LuSi/Si (001) interface, with interfacial P | DFT (r2SCAN) | interface energy: 0.88 J/m²